When Ni impurity in the Σ5 (001) twist GB of bcc Mo (solute swapped for a Mo atom 0.4 Å from the plane of the boundary, one per 0.99 nm² of boundary area) is calculated with r²SCAN (remark: this method missed its lab check), the energy change on moving the solute from a substitutional site in bulk Mo to the segregation site is -1.27 eV.